- CsNaCoI4 in I-4, #82: HSE06 net magnetization 0.43 μ_B/atom